[r²SCAN on HSE06 geometries] wurtzite AlN [P63mc], Hf on Al's site next to Mg on Al's site, charge +1, spin 1/2, about Cs symmetry, nucleus: N with 4 Al at 1.89 to 1.90 Å, 2.89 Å from the atom with the most spin (remark: in a test radical the isotropic part was over 25% off the all-electron value): ¹⁴N isotropic hyperfine coupling constant = 3.93 MHz, ¹⁴N dipolar HFCC A_dip (A∥ = A_iso + 2A_dip) = 3.78 MHz
[PBEsol on HSE06 geometries] h-BN [P63/mmc], Al on B's site, at the measured lattice, charge -1, spin 1/2, about Cs symmetry, nucleus: N with 2 B at 1.41 Å and 1 Al at 1.78 Å, 3.63 Å from the atom with the most spin, mean of 2 alike (remark: this charge is never the stable one): ¹⁴N isotropic hyperfine coupling constant = 3.41 MHz, ¹⁴N dipolar HFCC A_dip (A∥ = A_iso + 2A_dip) = 0.50 MHz, CQ(¹⁴N) = -1.93 MHz, Voronoi spin population of the atom = 0.009 electrons